At the vdW-DF-C09 level, BrCa2ClO2Zn in #107 shows a conduction-band effective mass of 0.72 mₑ.
At the r2SCAN+D3(BJ) level, AuO5PZr in #15 shows a conduction-band effective mass of 0.73 mₑ.
At the GGA-PBEsol level, Ga2SSe2 in #44 shows a conduction-band effective mass of 0.15 mₑ.
At the SCAN+rVV10 level, Ga5AlAs4Sb2 in Pmm2 shows a conduction-band effective mass of 0.04 mₑ.